Computed values

Formula, Symmetry, System, Theory, Specific surface energy [J/m2]
Bi₂NiMnO₆ (bismuth nickel manganese oxide), "P2₁/c, #14", (111̄) surface, r2SCAN+rVV10, 1.26